r2SCAN+rVV10 gives Cl13Cs3Li2Pb2 (space group C2) a magnetic moment of 0.0 μB/atom.
GGA-PBE gives CuHg3Te4 (space group I-42m) a magnetic moment of 0.0 μB/atom.
r2SCAN+rVV10 gives HNTh (space group Pnma) a magnetic moment of 0.0 μB/atom.
r2SCAN meta-GGA gives Ir2MnRe (space group Pmm2) a magnetic moment of 0.0 μB/atom.
r2SCAN+rVV10 gives Cr2HgO7 (space group C2) a magnetic moment of 0.0 μB/atom.
r2SCAN+rVV10 gives ilmenite-type NaNbO3 a magnetic moment of 0.0 μB/atom.
r2SCAN+rVV10 predicts that ordered PbI1.5Br0.5 (space group P3m1) has a magnetic moment of 0.0 μB/atom.
r2SCAN meta-GGA predicts that MnMoP (space group Pnma) has a magnetic moment of 0.0 μB/atom.
r2SCAN meta-GGA gives tetragonal SrTiO3 (space group I4/mcm) a magnetic moment of 0.0 μB/atom.
HSE06 hybrid DFT predicts that F6SnZn (space group R-3) has a magnetic moment of 0.0 μB/atom.
r2SCAN+rVV10 predicts that Cl2F5Pb2Tl (space group R3m) has a magnetic moment of 0.0 μB/atom.
r2SCAN meta-GGA predicts that ErPt2Si2 (space group I4/mmm) (remark: 4f moments left out) has a magnetic moment of 0.0 μB/atom.
r2SCAN+rVV10 gives RbSn2Cl5 (space group I4/mcm) a magnetic moment of 0.0 μB/atom.
r2SCAN+rVV10 predicts that LaPtP (space group P63/mmc) has a magnetic moment of 0.0 μB/atom.
r2SCAN meta-GGA gives Ba2CuO3 (space group Immm) a magnetic moment of 0.0 μB/atom.
r2SCAN meta-GGA predicts that O6SbSnY (space group Pna2_1) has a magnetic moment of 0.0 μB/atom.
r2SCAN meta-GGA predicts that CSb2Zr2 (space group R-3m) has a magnetic moment of 0.0 μB/atom.
r2SCAN meta-GGA gives F6KSrY (space group P-6) a magnetic moment of 0.0 μB/atom.
r2SCAN+D4 predicts that Cl2Hg (space group C2/m) has a magnetic moment of 0.0 μB/atom.
optB86b-vdW gives In2O3Rb4 (space group C2/m) a magnetic moment of 0.0 μB/atom.
r2SCAN+rVV10 predicts that CPa (space group P6_3/mmc) has a magnetic moment of 0.0 μB/atom.
HSE06+D3 gives B2LaN3 (space group P6/mmm) a magnetic moment of 0.0 μB/atom.
optB86b-vdW predicts that Li3OCl (space group P4/nmm) has a magnetic moment of 0.0 μB/atom.
r2SCAN meta-GGA gives AlCa3N3 (space group P6_3/m) a magnetic moment of 0.0 μB/atom.